compound  functional  remark  log10(kd/s⁻¹) for desorption at 200 °C  log10(kd/s⁻¹) for desorption at 300 °C  log10(kd/s⁻¹) for desorption at 400 °C
surface-bound AlClF2 on aluminum-terminated Ni2Al3(10-11)  detailed balance with unit sticking on RPBE//rev-vdW-DF2  the same calculation in rev-vdW-DF2 missed its lab check on binding energies  -3.5  0.0  2.5
surface-bound HCHO on aluminum-terminated NiAl(100)  detailed balance with unit sticking on optB88-vdW//rev-vdW-DF2  the same calculation in rev-vdW-DF2 missed its lab check on binding energies  -11.8  -6.7  -3.2